Simulation summary

| compound | case | functional | average P–C bond length over 4 bonds to the defect P [Å] |
|---|---|---|---|
| 4H-SiC | vanadium substitutional on silicon complexed with a phosphorus substitutional on silicon, 4H, q = +1, C1 defect symmetry | HSE06 at r2SCAN's lattice | 1.812 |